We ran hybrid DFT (HSE06) on In5PAs2Sb2 (C2/m) and found that its computed band gap is 0.00 eV.
We ran DFT (LDA) on CuGa3As2Se2 (P-4m2) (at 4.5 GPa) and found that its computed band gap is 0.00 eV.